When Mg$_{2}$CdAsP (space group Pmm2) ((3,3) superlattice) is calculated with PBEsol, the average nearest-neighbor distance around P (CN = 7) is 2.701 angstrom.
When ZrWN$_{2}$ (space group P$\bar{3}$m1) is calculated with PBE, the formation enthalpy is -0.77 eV atom⁻¹.
When CoNiCu (space group P3m1) is calculated with PBE, the net magnetic moment μ is 0.74 Bohr magnetons per atom.
When a 2D slab of CdF$_{2}$ (bilayer, 180° twist, F on top of F) is calculated with r2SCAN+rVV10, the electron affinity (EA) is 5.03 eV.
When Co$_{6}$NiPd (space group Pmn2$_{1}$) ((2,2) superlattice) is calculated with PBEsol, the mean atomic volume is 11.0 Å³/atom.
When ordered Sn$_{0.75}$Si$_{0.125}$Ge$_{0.125}$ (space group P$\bar{4}$m2) ((1,1) superlattice) is calculated with PBEsol, the D$_{calc}$ is 5.410 g cm⁻³, the mean NN distance is 2.693 angstrom, the a-axis lattice constant is 4.445 angstrom, the cell parameter along the c axis is 12.63 angstrom, the average nearest-neighbor distance around Si (CN = 4) is 2.644 angstrom and the average nearest-neighbor distance around Ge (CN = 4) is 2.676 angstrom.
When ordered PbZr$_{0.5}$Ti$_{0.5}$O$_{3}$ (space group P4mm) ((1,1) superlattice) is calculated with PBE, the D$_{calc}$ is 7.559 g cm⁻³, the mean NN distance is 2.061 angstrom, the a-axis lattice constant is 3.992 angstrom, the cell parameter along the c axis is 8.953 angstrom, the average nearest-neighbor distance for titanium atoms is 1.758 angstrom and the average nearest-neighbor distance for zirconium atoms is 1.931 angstrom.
When LiBiSn$_{2}$O$_{6}$ (space group R3) is calculated with RPBE+U, the calculated E$_{gap}$ is 2.19 eV.
When Co$_{2}$Sb$_{2}$PS (space group Pm) is calculated with RPBE, the density of electronic states g(E) within roughly 0.4 eV on either side of the Fermi level is 0.289 states/eV per atom.
When LiAg3 (space group P63/mmc) is calculated with PET-MAD-S 1.6 (machine-learned potential), the formation enthalpy is -0.11 eV atom⁻¹.
When ordered Hf$_{2}$PtAl$_{0.5}$Ga$_{0.5}$ (space group Pmmm) ((1,1) superlattice) is calculated with LAK (remark: doubtful: it includes the strain energy of another functional's geometry), the formation enthalpy is -0.67 eV atom⁻¹.
When Mg3Sb2As2P2 (space group Cmm2) (1 + 1 superlattice) is calculated with r2SCAN, the formation enthalpy is -0.18 eV atom⁻¹.
We ran r2SCAN on Y$_{2}$TlInO$_{2}$Se$_{2}$ (space group Pmm2) ((1,1) superlattice) and found that its calculated E$_{gap}$ is 0.52 eV.
When a 2D slab of VS$_{2}$ (180°-twisted bilayer with S in the hollow position) is calculated with PBE+D3(BJ), the work function is 5.97 eV.
We ran r2SCAN on ordered CoCuAl$_{0.5}$Ga$_{0.5}$As (space group Pm) ((1,1) superlattice) and found that its density of electronic states g(E) within roughly 0.4 eV on either side of the Fermi level is 0.410 states/eV per atom.
When NbMoCr$_{2}$Al$_{2}$C$_{2}$ (space group P3m1) ((1,1) superlattice) is calculated with PET-OMat-S (machine-learned potential), the elastic-constant Debye temperature T$_{D}$ is 591.2 K.